Calculated properties

Crystal & Symmetry & Case & Functional & Remark & Result \\
\hline
CoGa₂ & P4/mmm, No. 123 & - & DFT-r2SCAN & - & volume per atom 14.6 Å³/atom \\
In2SnBi2 & C2/m & -1% biaxial strain in the (100) plane & DFT-r2SCAN & doubtful & near-Fermi-level density of states (DOS, window half-width ≈ 0.2 eV) 0.430 states/eV per atom; energy relative to the unstrained structure 1.222 meV atom⁻¹ \\
BaRuRhP₂ & I-4m2, No. 119 & - & DFT-HSE06 & - & stiffness matrix element C33 127.1 GPa; stiffness matrix element C44 32.66 GPa; Voigt-Reuss-Hill Poisson ratio ν_VRH 0.261; polycrystalline P-wave velocity 5.115 km/s; speed of sound (shear waves, polycrystal) 2.908 km/s; Debye characteristic temperature from elastic data 356.7 K \\
LaZn₂P₂ & I4/mmm, No. 139 & - & DFT-r2SCAN & - & volume per atom 18.8 Å³/atom \\
YAlN2 & P3m1 & - & PET-OMat-S (machine-learned potential) & - & lowest optical phonon frequency at Γ (imaginary shown as negative) 170.8 1/cm; orientation-averaged phonon thermal conductivity at 300 K 14.72 W/(m K); lattice thermal conductivity perpendicular to the c axis at 300 K 15.67 W/(m K); lattice contribution to the c-axis thermal conductivity at 300 K 12.81 W/(m K); directionally averaged lattice thermal conductivity at 300 K without isotope scattering 14.72 W/(m K) \\
SiSn & P-6m2, No. 187 & at a pressure of 1 GPa & DFT-PBEsol & - & volume per atom 26.4 Å³/atom \\
HfFe₅ & F-43m, No. 216 & - & r2SCAN+rVV10 & - & magnetization M 1.95 μ_B/atom \\
Au₂CuSbSe₄ & I-42m, No. 121 & - & DFT-r2SCAN & without LO-TO splitting & top zone-centre optical mode 185 1/cm \\
Nb11Os & Immm & - & GFN1-xTB (tight binding) & - & lowest optical phonon frequency at Γ (imaginary shown as negative) 76.95 1/cm \\
TaFeNiAl & I-4m2, No. 119 & - & DFT-PBEsol & - & magnetization M 0.23 μ_B/atom \\
V₂CN & P-6m2, No. 187 & - & AM05 & - & near-Fermi-level density of states (DOS, window half-width ≈ 0.2 eV) 0.566 states/eV per atom; mean magnitude of the group velocity on the Fermi surface 4.065 10⁵ m/s \\
Ta₂WCN₂ & Amm2, No. 38 & - & HISS+SOC & - & computed E_g 0.00 eV \\